Computed values

Formula	System	Method	Remark	E$_{seg}$ vs. substitutional solute in bulk Rh (E$_{seg}$ < 0: segregation favored) [eV]
W at the Rh Σ3 (112)[1-10] symmetric tilt GB (fcc)	substituting for Rh 3.6 Å from the boundary plane, one solute atom per 0.71 nm²	DFT (r2SCAN)	this method missed its lab check	0.12